First-principles data

[r2SCAN] Ca2AgIn3 [Pmm2, No. 25]: spectral width of the indefinite-permittivity range = 0.18 eV, mean interband ε″ (800–2500 nm) = 18
[r2SCAN] Nb2CAs MAX phase [P63/mmc]: spectral width of the indefinite-permittivity range = 0.00 eV, mean interband ε″ (800–2500 nm) = 31
[r2SCAN] Ca2Cu5Ga4 [Fmmm, No. 69]: spectral width of the indefinite-permittivity range = 0.00 eV, mean interband ε″ (800–2500 nm) = 49
[r2SCAN] Sr2IrZn2 [C2/m, No. 12]: spectral width of the indefinite-permittivity range = 0.00 eV, mean interband ε″ (800–2500 nm) = 29
[r2SCAN] Ca2YZn2 [P4/mbm, No. 127]: spectral width of the indefinite-permittivity range = 0.00 eV, mean interband ε″ (800–2500 nm) = 38
[r2SCAN] La2AgAu4Zn3 [P-4m2, No. 115]: spectral width of the indefinite-permittivity range = 0.00 eV, mean interband ε″ (800–2500 nm) = 45
[r2SCAN] BaAu2ZnAl [I-4m2, No. 119]: spectral width of the indefinite-permittivity range = 0.00 eV, mean interband ε″ (800–2500 nm) = 28
[r2SCAN] Zr2NiAl3 [R-3m, No. 166]: spectral width of the indefinite-permittivity range = 0.00 eV, mean interband ε″ (800–2500 nm) = 47
[r2SCAN] Cu5Ga3 [Cmcm, No. 63]: spectral width of the indefinite-permittivity range = 0.00 eV, mean interband ε″ (800–2500 nm) = 36
[r2SCAN] YRuIn [P-62m]: spectral width of the indefinite-permittivity range = 0.00 eV, mean interband ε″ (800–2500 nm) = 54
[r2SCAN] SrRh5As2 [Immm, No. 71]: spectral width of the indefinite-permittivity range = 0.00 eV, mean interband ε″ (800–2500 nm) = 42
[r2SCAN] Sc5Pd6Ag [Immm, No. 71]: spectral width of the indefinite-permittivity range = 0.00 eV, mean interband ε″ (800–2500 nm) = 33
[r2SCAN] Ba5SrMg6 [Immm]: spectral width of the indefinite-permittivity range = 0.00 eV, mean interband ε″ (800–2500 nm) = 22
[r2SCAN] Pt7AlSi2 [I4/mmm]: spectral width of the indefinite-permittivity range = 0.00 eV, mean interband ε″ (800–2500 nm) = 42
[r2SCAN] CuAu2Zn4 [R-3m, No. 166]: spectral width of the indefinite-permittivity range = 0.00 eV, mean interband ε″ (800–2500 nm) = 48
[r2SCAN] Hf2NiRh [P21/m, No. 11]: spectral width of the indefinite-permittivity range = 0.00 eV, mean interband ε″ (800–2500 nm) = 41
[r2SCAN] LaY2Mg3Ir2Pd [Amm2, No. 38]: spectral width of the indefinite-permittivity range = 0.00 eV, mean interband ε″ (800–2500 nm) = 43
[r2SCAN] La2Ir4CuSn3 [P-4m2]: spectral width of the indefinite-permittivity range = 0.00 eV, mean interband ε″ (800–2500 nm) = 33
[r2SCAN] SrScSi4 [Pbam, No. 55]: spectral width of the indefinite-permittivity range = 0.00 eV, mean interband ε″ (800–2500 nm) = 48
[r2SCAN] Ni2AuZn3 [P4/mmm, No. 123]: spectral width of the indefinite-permittivity range = 0.00 eV, mean interband ε″ (800–2500 nm) = 28
[r2SCAN] Sr2NiIr3Sn4 [P-4m2, No. 115]: spectral width of the indefinite-permittivity range = 0.00 eV, mean interband ε″ (800–2500 nm) = 40
[r2SCAN] CaCuGe [P-6m2, No. 187]: spectral width of the indefinite-permittivity range = 0.33 eV, mean interband ε″ (800–2500 nm) = 9.5
[r2SCAN] Sr2Au5Ga4 [Fmmm, No. 69]: spectral width of the indefinite-permittivity range = 0.00 eV, mean interband ε″ (800–2500 nm) = 47
[r2SCAN] TaNbRhCu [Pmmm, No. 47]: spectral width of the indefinite-permittivity range = 0.00 eV, mean interband ε″ (800–2500 nm) = 49
[r2SCAN] Ca3Pd2Zn4 [C2/m, No. 12]: spectral width of the indefinite-permittivity range = 0.00 eV, mean interband ε″ (800–2500 nm) = 33
[r2SCAN+rVV10] Bi [I4/mmm]: spectral width of the indefinite-permittivity range = 0.00 eV, mean interband ε″ (800–2500 nm) = 22
[r2SCAN] LaIrAl2 [R-3m, No. 166]: spectral width of the indefinite-permittivity range = 0.00 eV, mean interband ε″ (800–2500 nm) = 21
[r2SCAN] TbNiIn2 [Cmcm, No. 63]: spectral width of the indefinite-permittivity range = 0.00 eV, mean interband ε″ (800–2500 nm) = 30
[r2SCAN] V4W4Cr [I4/mmm, No. 139]: spectral width of the indefinite-permittivity range = 0.00 eV, mean interband ε″ (800–2500 nm) = 37
[r2SCAN] Zr3Ru2Pd [P4/mmm, No. 123]: spectral width of the indefinite-permittivity range = 0.00 eV, mean interband ε″ (800–2500 nm) = 41
[r2SCAN] Sc3Rh [Immm, No. 71]: spectral width of the indefinite-permittivity range = 0.00 eV, mean interband ε″ (800–2500 nm) = 28
[r2SCAN] Mg8Au2Ga [C2/m]: spectral width of the indefinite-permittivity range = 0.00 eV, mean interband ε″ (800–2500 nm) = 46